Formula  Space group  Case  Method  Result
Sr3Ni2O5  Immm  +1.2% biaxial strain in the (100) plane  GGA-PBE  D(E) averaged from about 0.2 eV below to about 0.2 eV above E_F 0.498 states/eV per atom; near-E_F spin polarization -61.05 %; maximum atom-resolved spin moment 0.337 μB; total energy per atom referenced to zero strain 3.038 meV atom⁻¹; mean in-plane stress σ_∥ (positive = tensile) 2.925 GPa
TaBiSe4  P-6m2  in the unit cell of BiTaS4  LAK  D(E) averaged from about 0.2 eV below to about 0.2 eV above E_F 0.699 states/eV per atom
SnSi4C3Ge2  P3m1  -  GGA-PBE  D(E) averaged from about 0.2 eV below to about 0.2 eV above E_F 0.143 states/eV per atom
rock-salt zirconium(III) nitride  Fm-3m  -  WC  D(E) averaged from about 0.2 eV below to about 0.2 eV above E_F 0.340 states/eV per atom; average electron speed at the Fermi level 10.03 10⁵ m/s